DFT results

DFT-r2SCAN run on monoclinic Li3CrMo2O6 (C2/m, #12) (remark: not the ground state; doubtful: so small a gap may close between the k-points) finished: theoretical electronic band gap = 0.1 eV
DD-RSH-CAM run on Zn2GeO4 (Pbam), on the lattice of Zn2SiO4 finished: theoretical electronic band gap = 5.6 eV [observed: unstrained Zn2GeO4 (willemite, R-3): band gap = 4.6 eV]